Relaxed structures from a DFT study of these cases:
- bis(ethylcyclopentadienyl)ruthenium adsorbed on a full inhibitor layer of butyltrihydroxysilane (bound by Si(nBu)(OH)3 → SiC4H11O3* + ½ H2; 5.4 per nm²) on bare Cu(111)
- the reaction Ru(EtCp)2 → C14H17Ru* + H* (by C-H scission; Ru(EtCp)2 = bis(ethylcyclopentadienyl)ruthenium) at a full inhibitor layer of butyltrihydroxysilane (bound by Si(nBu)(OH)3 → SiC4H11O3* + ½ H2; 5.4 per nm²) on bare Cu(111)
- the reaction Ru(EtCp)2 → Ru(EtCp)* + EtCp* (Ru(EtCp)2 = bis(ethylcyclopentadienyl)ruthenium) at a full inhibitor layer of butyltrihydroxysilane (bound by Si(nBu)(OH)3 → SiC4H11O3* + ½ H2; 5.4 per nm²) on bare Cu(111)
- the reaction [C4H11O3Si]H* + Ru(EtCp)2 → [C4H11O3Si]Ru(EtCp)* + EtCpH (Ru(EtCp)2 = bis(ethylcyclopentadienyl)ruthenium) at a full inhibitor layer of butyltrihydroxysilane (bound by Si(nBu)(OH)3 → SiC4H11O3* + ½ H2; 5.4 per nm²) on bare Cu(111)
- bis(ethylcyclopentadienyl)ruthenium adsorbed on a full inhibitor layer of butyltrihydroxysilane (bound by Si(nBu)(OH)3 → SiC4H11O3* + ½ H2; 5.4 per nm²), less one molecule per cell, on bare Cu(111)
- the reaction Ru(EtCp)2 → C14H17Ru* + H* (by C-H scission; Ru(EtCp)2 = bis(ethylcyclopentadienyl)ruthenium) at a full inhibitor layer of butyltrihydroxysilane (bound by Si(nBu)(OH)3 → SiC4H11O3* + ½ H2; 5.4 per nm²), less one molecule per cell, on bare Cu(111)
- the reaction Ru(EtCp)2 → Ru(EtCp)* + EtCp* (Ru(EtCp)2 = bis(ethylcyclopentadienyl)ruthenium) at a full inhibitor layer of butyltrihydroxysilane (bound by Si(nBu)(OH)3 → SiC4H11O3* + ½ H2; 5.4 per nm²), less one molecule per cell, on bare Cu(111)
- the reaction [C4H10O3Si]H* + Ru(EtCp)2 → [C4H10O3Si]Ru(EtCp)* + EtCpH (Ru(EtCp)2 = bis(ethylcyclopentadienyl)ruthenium) at a full inhibitor layer of butyltrihydroxysilane (bound by Si(nBu)(OH)3 → SiC4H11O3* + ½ H2; 5.4 per nm²), less one molecule per cell, on bare Cu(111)

They can include metastable forms and reference structures, such as a clean host or a free molecule. Learned potentials proposed many of the starting structures, and made any amorphous part.

A slab (C42Cu108H95O21RuSi7), relaxed in r2SCAN+rVV10 with the first 54 atoms held:
274
Lattice="13.0813 0 0 -6.5407 11.3288 0 0 0 35" pbc="T T F"
Cu 2.907 0 6
Cu 7.267 0 6
Cu 11.628 0 6
Cu 0.727 1.259 6
Cu 5.087 1.259 6
Cu 9.448 1.259 6
Cu -1.454 2.518 6
Cu 2.907 2.518 6
Cu 7.267 2.518 6
Cu 0.727 3.776 6
Cu 5.087 3.776 6
Cu 9.448 3.776 6
Cu -1.454 5.035 6
Cu 2.907 5.035 6
Cu 7.267 5.035 6
Cu -3.634 6.294 6
Cu 0.727 6.294 6
Cu 5.087 6.294 6
Cu -1.454 7.553 6
Cu 2.907 7.553 6
Cu 7.267 7.553 6
Cu -3.634 8.811 6
Cu 0.727 8.811 6
Cu 5.087 8.811 6
Cu -5.814 10.07 6
Cu -1.453 10.07 6
Cu 2.907 10.07 6
Cu 1.454 0 8.055
Cu 5.814 0 8.055
Cu 10.174 0 8.055
Cu -0.727 1.259 8.055
Cu 3.634 1.259 8.055
Cu 7.994 1.259 8.055
Cu 1.454 2.518 8.055
Cu 5.814 2.518 8.055
Cu 10.174 2.518 8.055
Cu -0.727 3.776 8.055
Cu 3.634 3.776 8.055
Cu 7.994 3.776 8.055
Cu -2.907 5.035 8.055
Cu 1.454 5.035 8.055
Cu 5.814 5.035 8.055
Cu -0.727 6.294 8.055
Cu 3.634 6.294 8.055
Cu 7.994 6.294 8.055
Cu -2.907 7.553 8.055
Cu 1.454 7.553 8.055
Cu 5.814 7.553 8.055
Cu -5.087 8.811 8.055
Cu -0.727 8.811 8.055
Cu 3.634 8.811 8.055
Cu -2.907 10.07 8.055
Cu 1.454 10.07 8.055
Cu 5.814 10.07 8.055
Cu 13.055 0.01 10.138
Cu 2.158 1.237 10.116
Cu 10.884 1.232 10.07
Cu 6.508 1.251 10.142
Cu 0.022 2.508 10.109
Cu 4.371 2.514 10.123
Cu 8.685 2.479 10.1
Cu 2.181 3.771 10.073
Cu 10.894 3.773 10.083
Cu -0.031 5.025 10.115
Cu 4.362 5.026 10.134
Cu 8.716 5.004 10.096
Cu -2.194 6.277 10.147
Cu 2.165 6.275 10.069
Cu 6.55 6.27 10.137
Cu -0.026 7.518 10.104
Cu 4.38 7.543 10.113
Cu 8.717 7.524 10.091
Cu -2.171 8.797 10.115
Cu 2.174 8.804 10.059
Cu 6.528 8.788 10.102
Cu 4.373 10.046 10.102
Cu -4.37 10.061 10.073
Cu -0.037 10.066 10.093
Cu -2.195 11.314 10.146
Cu 2.153 11.309 10.064
Cu 6.536 3.765 10.163
Cu -1.439 2.491 12.031
Cu 2.895 7.555 12.044
Cu 0.719 8.793 12.048
Cu 2.868 9.99 12.049
Cu 9.42 1.222 12.072
Cu 2.878 2.496 12.066
Cu 0.712 3.745 12.108
Cu 9.45 3.654 12.06
Cu 2.935 5.043 12.097
Cu 9.426 6.288 12.132
Cu 0.688 6.356 12.129
Cu 7.298 7.598 12.136
Cu -3.651 8.818 12.067
Cu -5.808 10.077 12.081
Cu 0.697 11.272 12.1
Cu 5.01 1.216 12.196
Cu 7.222 2.455 12.202
Cu 5.066 3.781 12.2
Cu -1.489 4.979 12.205
Cu 7.311 5.004 12.175
Cu 5.103 6.315 12.153
Cu -1.475 7.547 12.19
Cu 5.112 8.828 12.201
Cu -1.481 10.041 12.212
Cu -3.698 11.297 12.161
Cu 5.108 11.324 12.177
Cu 0.705 1.259 12.266
O 1.461 5.119 13.471
O 3.52 11.307 13.504
O 8.633 5.478 13.878
O 9.615 3.037 14.167
O 5.087 3.916 14.223
O 5.125 6.335 14.193
O 5.232 8.924 14.179
O 4.889 1.297 14.261
O 0.4 1.445 14.344
O 7.224 2.307 14.279
H 8.669 2.704 14.323
O -1.824 5.023 14.26
O -1.296 7.386 14.311
O -1.217 9.951 14.298
H 5.2 5.324 14.398
H -1.536 6.37 14.427
H 7.916 6.641 14.387
H 7.457 0.842 14.517
O 7.481 7.561 14.524
H -0.353 10.394 14.514
H 4.024 0.97 14.605
H 3.571 8.836 14.625
O 1.084 11.163 14.556
H 0.224 2.376 14.684
Si 9.747 4.599 14.694
O 2.586 0.083 14.833
H 3.571 3.736 14.803
O 2.649 9.135 14.819
Si 2.68 10.772 14.804
Si 5.744 2.59 14.877
Si 5.865 7.629 14.897
H -0.674 4.251 14.983
Si 1.529 4.626 15.031
H -4.127 8.343 14.987
H 6.179 10.09 15.011
H -3.716 10.464 14.99
O 2.685 3.492 15.178
Si -1.739 8.674 15.193
O 0.143 3.794 15.35
O -3.36 8.874 15.3
Si 1.109 0.479 15.482
O 6.774 10.466 15.702
H 2.663 6.587 15.9
H 0.939 6.77 16.032
H 10.975 0.292 16.235
C 1.752 6.05 16.189
C 9.896 0.151 16.378
H 9.478 1.151 16.544
C 9.487 4.651 16.529
C 5.579 2.573 16.725
H 8.542 4.128 16.737
C 5.534 7.594 16.716
H 4.477 7.325 16.816
H 6.432 0.567 16.853
H 4.501 2.441 16.901
H 10.898 3.036 16.893
H 9.335 5.684 16.861
H 6.814 5.833 16.872
C -1.063 8.808 16.909
H 0.033 8.834 16.891
H 2.012 2.148 16.986
C 1.292 1.333 17.112
H 5.815 3.556 17.149
H 5.622 8.613 17.106
H -1.553 4.622 17.24
H -1.381 9.806 17.246
C 10.627 4.006 17.327
H 0.339 1.815 17.364
H 8.098 7.993 17.425
H 3.473 9.568 17.372
C 6.357 1.476 17.465
C 6.43 6.634 17.517
H 7.391 1.807 17.627
C 3.109 10.577 17.59
C 1.816 5.619 17.658
H -1.064 6.808 17.747
H -2.644 7.571 17.722
H 2.59 4.851 17.79
H 2.032 10.471 17.766
H 0.871 5.133 17.937
C -1.581 7.762 17.906
H -3.908 11.183 17.973
C 7.6 7.363 18.174
C 1.73 0.415 18.257
H 5.844 6.131 18.293
H 3.094 7.167 18.431
H 1.402 7.594 18.406
H -5.58 10.987 18.443
H 8.343 6.635 18.514
H 4.739 0.671 18.611
C 2.091 6.769 18.621
H 4.848 11.225 18.662
C 5.723 1.117 18.804
C 10.285 3.814 18.798
H 9.435 3.125 18.873
C 3.778 11.078 18.863
H 9.92 0.739 19.117
H 6.426 8.958 19.084
H 0.212 10.561 19.084
H -1.284 2.321 19.228
H 9.942 4.766 19.219
H 2.791 1.932 19.348
H 5.536 2.034 19.372
C -1.421 8.197 19.36
C 7.168 8.206 19.365
C 2.011 1.186 19.545
H 7.578 4.767 19.478
H -1.908 9.172 19.484
C 6.573 0.163 19.626
C -1.624 3.286 19.612
H -0.773 3.973 19.564
H -0.36 8.361 19.578
H 7.545 0.608 19.85
H 1.114 1.752 19.822
H 8.017 8.736 19.803
H 4.04 9.149 19.817
C 3.599 10.125 20.036
C 1.968 6.354 20.08
H 6.728 7.57 20.138
H -3.076 7.066 20.197
C 7.015 4.277 20.257
H 5.097 5.439 20.314
H 2.627 5.509 20.301
H 0.948 6.038 20.313
H -1.525 6.228 20.27
H 2.539 9.964 20.252
C -2.003 7.208 20.358
H -3.213 11.04 20.439
H -0.445 11.238 20.575
C 2.434 0.286 20.698
H 11.194 3.153 20.665
C 5.703 4.632 20.701
H 2.229 7.169 20.759
H 8.398 2.654 20.947
H 4.072 10.506 20.943
H -4.897 10.902 20.948
C 7.445 3.157 21.031
H -1.865 7.556 21.384
H 2.661 0.861 21.599
H 3.249 3.233 21.733
C 5.308 3.731 21.74
C 6.395 2.818 21.939
H 4.794 7.242 21.888
H 7.916 7.632 22.126
H 5.728 8.692 22.248
C 3.968 3.718 22.407
Ru 7.104 4.829 22.37
H 3.622 4.751 22.518
H -3.234 5.799 22.51
H 6.422 2.013 22.658
C 5.005 7.985 22.659
C 7.878 6.819 22.835
H 4.087 8.537 22.867
C 8.908 5.849 23.041
H 4.204 1.957 23.656
C 6.793 6.527 23.725
C 3.948 3.013 23.756
C 5.535 7.314 23.92
C 8.47 4.951 24.06
H 2.958 3.07 24.211
H 4.772 6.648 24.335
H 4.669 3.469 24.437
H 9.018 4.102 24.438
C 7.17 5.37 24.478
H 5.718 8.078 24.686
H 6.566 4.898 25.239

A slab (C28Cu108H77O21Si7), relaxed in r2SCAN+rVV10 with the first 54 atoms held:
241
Lattice="13.0813 0 0 -6.5407 11.3288 0 0 0 30" pbc="T T F"
Cu 2.907 0 6
Cu 7.267 0 6
Cu 11.628 0 6
Cu 0.727 1.259 6
Cu 5.087 1.259 6
Cu 9.448 1.259 6
Cu -1.454 2.518 6
Cu 2.907 2.518 6
Cu 7.267 2.518 6
Cu 0.727 3.776 6
Cu 5.087 3.776 6
Cu 9.448 3.776 6
Cu -1.454 5.035 6
Cu 2.907 5.035 6
Cu 7.267 5.035 6
Cu -3.634 6.294 6
Cu 0.727 6.294 6
Cu 5.087 6.294 6
Cu -1.454 7.553 6
Cu 2.907 7.553 6
Cu 7.267 7.553 6
Cu -3.634 8.811 6
Cu 0.727 8.811 6
Cu 5.087 8.811 6
Cu -5.814 10.07 6
Cu -1.453 10.07 6
Cu 2.907 10.07 6
Cu 1.454 0 8.056
Cu 5.814 0 8.056
Cu 10.174 0 8.056
Cu -0.727 1.259 8.056
Cu 3.634 1.259 8.056
Cu 7.994 1.259 8.056
Cu 1.454 2.518 8.056
Cu 5.814 2.518 8.056
Cu 10.174 2.518 8.056
Cu -0.727 3.776 8.056
Cu 3.634 3.776 8.056
Cu 7.994 3.776 8.056
Cu -2.907 5.035 8.056
Cu 1.454 5.035 8.056
Cu 5.814 5.035 8.056
Cu -0.727 6.294 8.056
Cu 3.634 6.294 8.056
Cu 7.994 6.294 8.056
Cu -2.907 7.553 8.056
Cu 1.454 7.553 8.056
Cu 5.814 7.553 8.056
Cu -5.087 8.811 8.056
Cu -0.727 8.811 8.056
Cu 3.634 8.811 8.056
Cu -2.907 10.07 8.056
Cu 1.454 10.07 8.056
Cu 5.814 10.07 8.056
Cu 2.165 1.238 10.144
Cu 10.899 1.237 10.097
Cu 6.529 1.254 10.094
Cu -0.026 2.499 10.127
Cu 4.33 2.517 10.125
Cu 8.694 2.505 10.085
Cu 2.166 3.75 10.096
Cu 10.902 3.764 10.115
Cu -0.031 5.04 10.102
Cu 4.348 4.991 10.13
Cu 8.695 5.046 10.125
Cu -2.196 6.272 10.149
Cu 2.167 6.268 10.076
Cu 6.543 6.264 10.119
Cu 0.009 7.532 10.101
Cu 4.361 7.521 10.059
Cu 8.712 7.531 10.127
Cu -2.165 8.798 10.109
Cu 2.19 8.822 10.101
Cu 6.553 8.787 10.084
Cu -4.355 10.061 10.062
Cu -0.012 10.058 10.068
Cu 4.358 10.054 10.075
Cu -2.201 11.299 10.118
Cu 2.192 11.318 10.117
Cu 6.526 11.308 10.101
Cu 6.522 3.757 10.172
Cu 9.393 3.796 12.047
Cu 5.086 8.745 12.046
Cu 0.649 1.235 12.139
Cu 5.049 1.238 12.067
Cu 9.413 1.27 12.095
Cu 0.657 3.74 12.066
Cu 2.925 5.044 12.116
Cu 0.744 6.323 12.131
Cu 5.047 6.271 12.092
Cu 7.242 7.537 12.149
Cu -1.42 7.559 12.118
Cu 2.929 7.557 12.075
Cu -3.601 8.792 12.069
Cu 0.799 8.817 12.087
Cu -5.775 10.014 12.059
Cu 5.101 11.232 12.116
Cu 0.742 11.297 12.072
Cu 2.835 2.468 12.192
Cu 7.243 2.463 12.184
Cu 11.55 2.478 12.182
Cu 5.046 3.739 12.243
Cu -1.495 4.993 12.209
Cu 7.244 5.013 12.224
Cu -3.64 6.315 12.233
Cu 2.938 10.037 12.215
Cu -1.415 10.077 12.157
Cu -3.622 11.298 12.179
O 1.478 4.998 13.539
O -4.353 10.391 13.836
O 10.244 1.891 13.882
O 4.26 10.602 13.888
O -0.507 10.132 13.97
O 0.337 0.95 14.133
O -0.561 7.548 14.12
O 6.903 7.64 14.13
O 7.232 2.226 14.232
O 4.928 3.493 14.232
O -1.335 5.03 14.218
O 2.588 2.745 14.347
O 7.256 5.054 14.347
H 3.586 3.006 14.384
O -3.506 6.514 14.397
H -0.706 6.596 14.368
H 6.771 8.559 14.54
H 7.787 1.469 14.565
H 0.236 1.851 14.584
H 1.619 10.788 14.629
H 5.441 0.196 14.656
H 9.747 3.173 14.694
H 8.063 4.581 14.688
H -3.251 7.431 14.675
H -3.161 9.549 14.702
H 5.602 10.125 14.697
Si 10.208 0.513 14.768
H -0.541 3.873 14.783
Si 1.636 4.003 14.823
H 4.858 5.081 14.79
Si -5.408 11.037 14.889
Si -0.951 8.937 14.961
O 8.594 0.182 15.107
O 5.039 0.977 15.11
Si 5.804 2.416 15.07
O 0.191 3.261 15.133
Si -2.631 5.309 15.135
O 4.997 6.023 15.073
Si 6.592 6.35 15.112
O 6.48 9.901 15.127
O 9.457 4.007 15.186
O -2.589 8.897 15.189
H 3.117 5.426 16.182
H 2.892 0.534 16.338
H 11.774 1.532 16.343
C 11.02 0.74 16.431
C 2.198 4.861 16.362
C 1.843 0.264 16.504
H 8.152 7.475 16.537
H 0.713 9.745 16.53
H 1.426 5.611 16.59
C -0.072 8.982 16.601
H 1.329 1.205 16.742
H -1.311 6.59 16.695
H 0.464 8.034 16.741
H 5.035 11.154 16.664
C 6.137 3.015 16.793
H 7.136 3.467 16.785
C -2.147 5.891 16.827
C 7.231 6.92 16.761
H 5.445 3.838 17.012
H 6.509 7.698 17.052
H -2.956 6.497 17.246
H 3.08 3.121 17.311
H 9.564 1.998 17.447
H -1.004 4.131 17.394
H -4.232 9.744 17.541
C 10.097 1.053 17.614
C 2.364 3.917 17.558
H 9.324 0.28 17.699
H 6.738 1.139 17.703
H 8.184 5.201 17.673
H -1.438 10.24 17.714
C -4.839 10.644 17.699
H 1.415 3.405 17.764
C -1.729 4.822 17.84
C -0.941 9.269 17.829
H -5.877 10.302 17.787
C 6.065 1.98 17.919
C 7.477 5.993 17.949
H -1.744 8.528 17.904
H 5.057 1.551 17.963
H 10.482 4.212 18.111
H 6.553 5.481 18.232
H 3.796 5.116 18.614
H 11.648 1.907 18.829
C 2.836 4.626 18.822
H -0.215 5.991 18.804
H 3.172 0.273 18.943
C 10.884 1.126 18.918
H -4.154 7.294 18.861
H 11.432 0.184 19.049
C -4.426 11.314 19.005
H 1.553 0.922 19.111
C -1.124 5.448 19.093
H 2.132 5.43 19.069
C -0.131 9.261 19.121
H 0.603 10.075 19.088
H 7.461 2.956 19.221
C 8.023 6.747 19.158
H 0.452 8.334 19.174
C 6.429 2.589 19.268
H 5.806 3.475 19.434
H -1.816 6.206 19.482
H 7.302 7.515 19.457
H 3.653 2.851 19.754
H -0.141 3.655 19.801
H 9.471 2.33 20.04
C 2.981 3.676 20.003
C 10.014 1.386 20.137
H 9.083 5.084 20.056
H -4.108 9.498 20.148
C -0.803 4.437 20.181
C -4.661 10.437 20.226
H 9.271 0.593 20.26
H 6.875 0.731 20.294
H 2.02 3.238 20.278
C 8.339 5.835 20.335
H -5.722 10.189 20.325
H -1.638 10.278 20.301
C 6.268 1.628 20.434
C -1.009 9.388 20.358
H 5.228 1.306 20.534
H -1.71 3.949 20.545
H -1.671 8.523 20.451
H 7.447 5.302 20.672
H 3.381 4.18 20.885
H -0.309 4.907 21.034
H 10.603 1.435 21.055
H -4.345 10.934 21.146
H 8.735 6.397 21.183
H -0.417 9.457 21.273
H 6.566 2.087 21.38

A slab (C42Cu108H95O21RuSi7), relaxed in r2SCAN+rVV10 with the first 54 atoms held:
274
Lattice="13.0813 0 0 -6.5407 11.3288 0 0 0 35" pbc="T T F"
Cu 2.907 0 6
Cu 7.267 0 6
Cu 11.628 0 6
Cu 0.727 1.259 6
Cu 5.087 1.259 6
Cu 9.448 1.259 6
Cu -1.454 2.518 6
Cu 2.907 2.518 6
Cu 7.267 2.518 6
Cu 0.727 3.776 6
Cu 5.087 3.776 6
Cu 9.448 3.776 6
Cu -1.454 5.035 6
Cu 2.907 5.035 6
Cu 7.267 5.035 6
Cu -3.634 6.294 6
Cu 0.727 6.294 6
Cu 5.087 6.294 6
Cu -1.454 7.553 6
Cu 2.907 7.553 6
Cu 7.267 7.553 6
Cu -3.634 8.811 6
Cu 0.727 8.811 6
Cu 5.087 8.811 6
Cu -5.814 10.07 6
Cu -1.453 10.07 6
Cu 2.907 10.07 6
Cu 1.454 0 8.055
Cu 5.814 0 8.055
Cu 10.174 0 8.055
Cu -0.727 1.259 8.055
Cu 3.634 1.259 8.055
Cu 7.994 1.259 8.055
Cu 1.454 2.518 8.055
Cu 5.814 2.518 8.055
Cu 10.174 2.518 8.055
Cu -0.727 3.776 8.055
Cu 3.634 3.776 8.055
Cu 7.994 3.776 8.055
Cu -2.907 5.035 8.055
Cu 1.454 5.035 8.055
Cu 5.814 5.035 8.055
Cu -0.727 6.294 8.055
Cu 3.634 6.294 8.055
Cu 7.994 6.294 8.055
Cu -2.907 7.553 8.055
Cu 1.454 7.553 8.055
Cu 5.814 7.553 8.055
Cu -5.087 8.811 8.055
Cu -0.727 8.811 8.055
Cu 3.634 8.811 8.055
Cu -2.907 10.07 8.055
Cu 1.454 10.07 8.055
Cu 5.814 10.07 8.055
Cu 2.16 1.244 10.149
Cu 6.533 1.241 10.087
Cu 10.9 1.244 10.099
Cu -0.018 2.505 10.137
Cu 4.331 2.524 10.113
Cu 8.701 2.504 10.082
Cu -2.169 3.77 10.09
Cu 2.18 3.763 10.083
Cu 6.539 3.765 10.15
Cu -0.008 5.041 10.083
Cu 4.376 5.01 10.143
Cu 8.709 5.052 10.125
Cu -2.193 6.281 10.14
Cu 2.185 6.295 10.111
Cu 0.015 7.539 10.136
Cu 4.325 7.5 10.144
Cu 8.709 7.518 10.116
Cu -2.167 8.796 10.095
Cu 2.18 8.774 10.104
Cu 6.531 8.768 10.064
Cu -0.016 10.044 10.081
Cu 4.332 10.048 10.092
Cu -4.367 10.062 10.066
Cu -2.213 11.303 10.096
Cu 2.19 11.322 10.084
Cu 6.515 11.326 10.091
Cu 6.529 6.276 10.158
Cu 5.046 1.233 12.035
Cu 9.437 3.783 12.033
Cu -3.62 8.806 12.035
Cu 7.244 10.045 12.012
Cu 9.446 1.258 12.093
Cu 7.272 2.454 12.141
Cu 0.71 3.748 12.065
Cu -1.439 4.999 12.131
Cu 2.962 5.04 12.076
Cu 0.754 6.307 12.137
Cu -1.421 7.576 12.132
Cu 5.071 8.773 12.052
Cu -1.474 10.105 12.13
Cu 5.055 11.231 12.134
Cu 0.731 11.308 12.085
Cu 0.638 1.225 12.178
Cu 2.852 2.466 12.177
Cu 11.592 2.49 12.175
Cu 5.088 3.702 12.205
Cu 7.312 4.995 12.196
Cu 5.085 6.279 12.208
Cu 7.269 7.599 12.153
Cu 0.752 8.81 12.185
Cu 2.883 10.056 12.157
Cu -3.691 11.291 12.181
Cu -3.6 6.322 12.251
Cu 2.886 7.621 12.426
H 1.461 10.15 13.062
O 1.628 5.068 13.552
O 10.345 2.037 13.83
O -1.153 10.425 14.021
O 7.237 2.093 14.135
O -1.193 4.955 14.054
O 7.155 7.798 14.082
O 0.372 1.107 14.242
O 5.064 3.506 14.232
O -3.307 6.539 14.209
O -0.645 7.912 14.157
O -4.067 10.888 14.169
O 4.52 10.854 14.218
O 2.696 2.749 14.274
O 7.463 5.054 14.286
O 5.212 6.032 14.304
H 3.694 2.954 14.362
H 5.105 5.023 14.367
H 7.866 1.43 14.53
H -0.504 7.027 14.522
C 3.026 7.924 14.451
H 3.91 8.56 14.544
H -3.636 10.015 14.483
H 0.341 2.038 14.642
H 3.359 6.9 14.592
H 5.338 10.438 14.642
H 9.911 3.342 14.744
H -0.361 4.038 14.736
H 8.31 4.711 14.676
H -3.234 7.839 14.684
H 6.953 9.08 14.743
Si 1.837 4.061 14.816
Si 6.738 6.442 14.832
H 5.13 0.42 14.883
Si 10.417 0.86 14.945
Si -2.422 5.437 14.992
Si -1.396 9.175 14.993
Si 5.968 2.502 15.136
O -2.996 8.806 15.059
H 2.056 10.866 15.052
Si -5.36 11.285 15.102
O 0.366 3.45 15.213
O 6.719 9.993 15.178
O 8.838 0.439 15.296
O 9.676 4.134 15.298
H 1.393 9.12 15.312
O 5.109 1.183 15.524
C 2.033 8.272 15.568
H 1.347 7.433 15.704
H 3.679 5.126 15.995
H -1.041 2.044 16.321
C 2.688 4.771 16.296
H -0.607 6.302 16.369
C 11.264 1.303 16.529
H 7.684 3.47 16.561
C -1.67 6.103 16.574
H -0.092 10.366 16.624
C 6.637 3.191 16.722
H 2.153 5.654 16.667
C 6.836 6.728 16.663
H 8.925 7.187 16.699
C -0.742 9.487 16.705
H 11.788 0.387 16.832
C 1.633 0.564 16.786
H 2.709 0.768 16.783
H -2.107 7.08 16.8
H 6.486 7.76 16.769
H 1.149 1.536 16.927
H 4.327 7.03 16.88
C 2.777 8.608 16.856
H 6.122 4.126 16.958
H -0.101 8.665 17.038
H 3.261 2.818 17.058
H 6.116 6.107 17.201
H 8.545 5.577 17.301
C 8.215 6.622 17.306
C 3.975 7.963 17.281
C 2.828 3.752 17.434
H 9.992 2.763 17.501
H -2.426 10.592 17.515
C 2.67 9.807 17.631
H 1.867 10.524 17.567
H 7.118 1.328 17.7
C 10.431 1.786 17.722
H -1.166 4.316 17.662
H 1.83 3.493 17.81
C -1.711 5.249 17.837
C -1.779 9.756 17.8
H 9.593 1.109 17.904
C 6.538 2.235 17.913
H -2.437 8.886 17.913
H -4.702 10.043 17.874
H 6.751 10.663 17.862
C -5.282 10.969 17.944
H 5.504 1.897 18.04
H -2.739 4.963 18.081
C 4.665 8.801 18.209
H 4.716 4.342 18.254
C 3.845 9.95 18.431
C 3.676 4.273 18.583
C 8.268 7.181 18.729
H 7.959 8.23 18.691
H 5.62 8.602 18.67
H -1.038 2.668 18.838
H 3.373 5.297 18.8
H -0.046 6.208 18.769
H 11.895 0.952 19.045
C 11.306 1.871 18.971
H 8.063 3.232 19.032
C -1.094 6.002 19.008
H -1.574 6.986 19.074
H -3.771 7.189 19.068
C -1.079 10.055 19.125
H 4.064 10.765 19.101
H -0.71 11.084 19.103
C 7.041 2.871 19.199
Ru 2.856 8.224 19.184
H -0.185 9.427 19.181
C 1.488 0.287 19.303
H 0.995 1.265 19.32
H 2.556 0.498 19.421
H 6.44 3.76 19.413
H 6.379 6.355 19.437
H 3.885 2.372 19.602
C 3.59 3.4 19.826
C 7.422 6.441 19.755
H 7.803 5.432 19.921
H 1.607 5.625 19.967
H 7.606 1.039 20.184
H 9.928 2.982 20.229
H 2.567 3.366 20.214
C 10.534 2.075 20.263
H -0.708 4.323 20.335
C -1.221 5.288 20.345
H 9.854 1.24 20.443
C 7.015 1.932 20.392
C 1.984 6.554 20.361
H 0.165 7.853 20.428
H -2.303 8.806 20.412
C -1.939 9.837 20.362
H -2.812 10.489 20.369
H 6.444 10.591 20.367
H -5.073 9.785 20.473
C -5.56 10.764 20.458
H 5.996 1.608 20.62
H 4.237 3.759 20.629
H -2.271 5.097 20.58
C 1.221 7.732 20.605
H 4.153 6.117 20.721
H 7.43 6.962 20.716
C 3.326 6.808 20.767
H 11.202 2.155 21.123
H 0.868 10.462 21.06
H -0.799 5.875 21.162
C 2.077 8.727 21.166
H 7.427 2.4 21.289
C 3.384 8.148 21.261
H -1.379 10.033 21.28
H -5.379 11.239 21.424
H 4.264 8.646 21.643
H 2.504 10.757 21.621
C 1.663 10.06 21.688
C 1.179 9.978 23.138
H 0.329 9.298 23.223
H 0.869 10.959 23.501
H 1.969 9.605 23.793
